DFT results

Formula & Symmetry & System & Method & Remark & Result & experiment \\
\hline
C4Ge2Si5Sn & P3m1 & under biaxial strain of -1.5% in the (10-10) plane & TPSS & - & D(E) averaged from about 0.4 eV below to about 0.4 eV above E_F 0.144 states/eV per atom & - \\
LaMgSi & I41md & - & GGA-PBE & - & D(E) averaged from about 0.2 eV below to about 0.2 eV above E_F 0.728 states/eV per atom & - \\
MgHfAs2 & R-3m & - & GGA-PBE & - & E_form -0.8 eV per atom & - \\
yttrium zirconate & Fd-3m & - & SevenNet-0 (machine-learned potential) & - & atomic volume 14 Å³ per atom & - \\
CCdSSi & P3m1 & - & GGA-PBEsol & doubtful & mean clamped-ion dielectric constant 9.359; direction-averaged n(0) 3.059 & - \\
β-silicon nitride & - & initially P63/m & GGA-PBEsol & - & E − E(I-43d) -83.98 meV per atom & - \\
NbO10TaV2 & Pm & under an applied pressure of 5 GPa & r²SCAN & doubtful & electron band mass 1.67 m_e & - \\
MnNd2O6Rh & P21/c & - & PBE+U & - & length of lattice vector a 5.518 Å; unit-cell edge length b 5.876 Å; unit cell dimension c 9.307 Å; conventional unit cell angle β 124.9 ° & - \\
Hf3S4Se2 & P-3m1 & [0001]–[1-100] shear strain: +0.75% & PBE+D3(BJ) & - & mean NN distance 2.583 Å; shortest Se–X distance (X in the first shell) 2.653 Å; longest Se–neighbour distance in the first coordination sphere 2.654 Å & - \\
GeSc2Se2Te2 & - & sheet & r²SCAN & - & theoretical E_gap 0.3 eV & - \\
In4SeS3 & Pm & - & DFT-LDA & - & orientationally averaged effective hole mass (harmonic average) 0.272 m_e & - \\
Ag4Fe6Na & Fddd & - & GGA-PBE & - & E_form 0.5 eV per atom & - \\
ferrosoferric oxide & Fd-3m & under biaxial strain of -0.8% in the (110) plane & GGA-PBEsol & not the ground state & D(E) averaged from about 0.4 eV below to about 0.4 eV above E_F 0.867 states/eV per atom; spin polarization near the Fermi level -92.11 %; maximum site-projected spin moment 3.355 Bohr magnetons; energy relative to the unstrained structure 0.575 meV per atom; mean in-plane stress σ_∥ (positive = tensile) -1.268 GPa & unstrained Fe3O4 (Fd-3m): ordered moment 3.7 μB (powder, for Fe, 298 K, B (octahedral) site, room temperature uncertain) \\
LaNaO6Sn2 & C2/m & - & MACE-MPA-0 (machine-learned potential) & - & B_0 47 GPa & - \\
LuO8Ta2Y & P2 & under biaxial strain of +1.2% in the (010) plane & r²SCAN & - & orientationally averaged effective hole mass (harmonic average) 1.965 m_e; energy relative to the unstrained structure 3.637 meV per atom; mean in-plane stress σ_∥ (positive = tensile) 4.221 GPa & - \\
Ba3I4O2Sr & Cm & ε_[010] = -1.2%, uniaxial & HSE06@PBE & - & theoretical E_g (direct) 4.466 eV & - \\
Hg4SnSe4Te & R3m & - & r²SCAN & doubtful & D(E) averaged from about 0.2 eV below to about 0.2 eV above E_F 0.261 states/eV per atom & - \\
CdMg4O5 & I4/m & - & GGA-PBE & - & E_form -2.3 eV per atom & - \\
NbO8TiV2 & Pmmm & +1.6% axial strain along [100] at fixed cross-section & SevenNet-l3i5 (machine-learned potential) & - & energy relative to the unstrained structure 3.244 meV per atom; uniaxial stress σ (positive in tension) 5.829 GPa & - \\
LiSe & P63/mmc & - & GGA-PBE & - & atomic volume 20 Å³ per atom & - \\
CaMg2Sb2 & P-3m1 & +2.4% uniaxial strain along [1-100] & GGA-PBEsol & - & electron band mass 0.29 m_e & - \\
titanium monosilicide & Cmmm & (010) in-plane biaxial strain of +1.6%, no out-of-plane cell relaxation & GGA-PBEsol & - & D(E) averaged from about 0.2 eV below to about 0.2 eV above E_F 0.545 states/eV per atom; energy relative to the unstrained structure 7.868 meV per atom; mean in-plane stress σ_∥ (positive = tensile) 5.395 GPa & - \\
HfTiO4 & I-4m2 & +1.5% biaxial strain in the (001) plane, other dimensions held & GGA-PBE & - & theoretical E_gap 2.1 eV & HfTiO4 (orthorhombic, Pbcn): optical gap 3.42 eV (nanostructure, nanocrystalline sputtered film, allowed indirect transition, optical transmission) \\
TaZrSe4 & P-3m1 & - & vdW-DF & doubtful: it includes the strain energy of another functional's geometry & E_form -0.9 eV per atom & - \\